- O₆SbTiTl [P312]: derived from HSE06, and from the study of self-trapping (r²SCAN, with the carrier's self-interaction removed), with any spin-orbit correction calculated band gap, with any spin-orbit shift, less the depth of the self-trapped hole's level 1.44 eV
- ordered MgSe₀.₈₇₅S₀.₁₂₅ [F-43m]: derived from HSE06, and from the study of self-trapping (r²SCAN, with the carrier's self-interaction removed), with any spin-orbit correction calculated band gap, with any spin-orbit shift, less the depth of the self-trapped hole's level 2.91 eV
- Li₂S₄SiSn [I-42m]: derived from HSE06, and from the study of self-trapping (r²SCAN, with the carrier's self-interaction removed), with any spin-orbit correction calculated band gap, with any spin-orbit shift, less the depth of the self-trapped hole's level 1.18 eV
- HoO₆TaTi [P2₁/c]: derived from HSE06, and from the study of self-trapping (r²SCAN, with the carrier's self-interaction removed), with any spin-orbit correction (remark: 4f levels left out) calculated band gap, with any spin-orbit shift, less the depth of the self-trapped hole's level 3.15 eV
- ordered Sr₀.₈Ca₀.₂Cl₂ [R-3m]: derived from HSE06, and from the study of self-trapping (r²SCAN, with the carrier's self-interaction removed), with any spin-orbit correction calculated band gap, with any spin-orbit shift, less the depth of the self-trapped hole's level 3.37 eV
- paralstonite barium calcium carbonate: derived from HSE06, and from the study of self-trapping (r²SCAN, with the carrier's self-interaction removed), with any spin-orbit correction calculated band gap, with any spin-orbit shift, less the depth of the self-trapped hole's level 4.19 eV
- BiO₆Sc₃ [R-3]: derived from HSE06, and from the study of self-trapping (r²SCAN, with the carrier's self-interaction removed), with any spin-orbit correction calculated band gap, with any spin-orbit shift, less the depth of the self-trapped hole's level 1.72 eV
- AsNbO₅ [P4/n]: derived from HSE06, and from the study of self-trapping (r²SCAN+rVV10, with the carrier's self-interaction removed), with any spin-orbit correction calculated band gap, with any spin-orbit shift, less the depth of the self-trapped hole's level 2.97 eV
- Ba₂BrCuO₂ [R-3m]: derived from HSE06, and from the study of self-trapping (r²SCAN, with the carrier's self-interaction removed), with any spin-orbit correction calculated band gap, with any spin-orbit shift, less the depth of the self-trapped hole's level 2.74 eV
- Ga₂Ge₂O₇ [C2/c]: derived from HSE06, and from the study of self-trapping (r²SCAN, with the carrier's self-interaction removed), with any spin-orbit correction calculated band gap, with any spin-orbit shift, less the depth of the self-trapped hole's level 2.18 eV
- ordered Mg₀.₅Zn₀.₅O [Pna2₁]: derived from HSE06, and from the study of self-trapping (r²SCAN, with the carrier's self-interaction removed), with any spin-orbit correction calculated band gap, with any spin-orbit shift, less the depth of the self-trapped hole's level 3.11 eV
- hexagonal GaO₃Y [P6₃cm]: derived from HSE06, and from the study of self-trapping (r²SCAN, with the carrier's self-interaction removed), with any spin-orbit correction calculated band gap, with any spin-orbit shift, less the depth of the self-trapped hole's level 2.29 eV
- strontianite (strontium carbonate) [Pnma]: derived from HSE06, and from the study of self-trapping (r²SCAN+rVV10, with the carrier's self-interaction removed), with any spin-orbit correction calculated band gap, with any spin-orbit shift, less the depth of the self-trapped hole's level 4.63 eV
- Zn3(AsO4)2 [P21/c]: derived from HSE06, and from the study of self-trapping (r²SCAN+rVV10, with the carrier's self-interaction removed), with any spin-orbit correction calculated band gap, with any spin-orbit shift, less the depth of the self-trapped hole's level 2.80 eV
- defect chalcopyrite cadmium thioaluminate: derived from HSE06, and from the study of self-trapping (r²SCAN, with the carrier's self-interaction removed), with any spin-orbit correction calculated band gap, with any spin-orbit shift, less the depth of the self-trapped hole's level 2.58 eV
- SrGa2O4 [P21/c]: derived from HSE06, and from the study of self-trapping (r²SCAN, with the carrier's self-interaction removed), with any spin-orbit correction calculated band gap, with any spin-orbit shift, less the depth of the self-trapped hole's level 2.05 eV
- BaCa₂O₃ [P-3m1]: derived from HSE06, and from the study of self-trapping (r²SCAN, with the carrier's self-interaction removed), with any spin-orbit correction calculated band gap, with any spin-orbit shift, less the depth of the self-trapped hole's level 2.53 eV
- HK₃S₂ [P2₁/c]: derived from HSE06, and from the study of self-trapping (r²SCAN+rVV10, with the carrier's self-interaction removed), with any spin-orbit correction calculated band gap, with any spin-orbit shift, less the depth of the self-trapped hole's level 1.96 eV
- bismuth silicon oxide [I23]: derived from HSE06, and from the study of self-trapping (r²SCAN, with the carrier's self-interaction removed), with any spin-orbit correction calculated band gap, with any spin-orbit shift, less the depth of the self-trapped hole's level 2.44 eV
- CaPbO2 [Pmmn]: derived from HSE06, and from the study of self-trapping (r²SCAN+rVV10, with the carrier's self-interaction removed), with any spin-orbit correction calculated band gap, with any spin-orbit shift, less the depth of the self-trapped hole's level 0.69 eV
- In₄O₉Sc₂ [P-3c1]: derived from HSE06, and from the study of self-trapping (r²SCAN+rVV10, with the carrier's self-interaction removed), with any spin-orbit correction calculated band gap, with any spin-orbit shift, less the depth of the self-trapped hole's level 2.93 eV
- KNaGeO3 [Pna21]: derived from HSE06, and from the study of self-trapping (r²SCAN, with the carrier's self-interaction removed), with any spin-orbit correction calculated band gap, with any spin-orbit shift, less the depth of the self-trapped hole's level 2.77 eV
- CdMg₂S₃ [Cmc2₁]: derived from HSE06, and from the study of self-trapping (r²SCAN+rVV10, with the carrier's self-interaction removed), with any spin-orbit correction calculated band gap, with any spin-orbit shift, less the depth of the self-trapped hole's level 2.42 eV
- MgS [F-43m]: derived from HSE06, and from the study of self-trapping (r²SCAN+rVV10, with the carrier's self-interaction removed), with any spin-orbit correction calculated band gap, with any spin-orbit shift, less the depth of the self-trapped hole's level 3.77 eV